Pt3ZnO6 [Cmmm], [100] axis strained uniaxially by +1% by r2SCAN (remark: doubtful) -> hole effective mass mh* harmonically averaged over directions 0.869 m₀